Computed values

According to r²SCAN, Au at the [-111] Σ13 (431) symmetric tilt grain boundary in bcc Mo (one solute atom per 1.01 nm²) (remark: only its sign was checked against measurements) has a Rice-Wang ΔW_sep per solute, most favorable free-surface site on either side of the fracture (< 0 embrittling) of -1.37 eV and a ΔW_sep (solute at its lowest-energy fracture-surface site) of -0.22 J/m².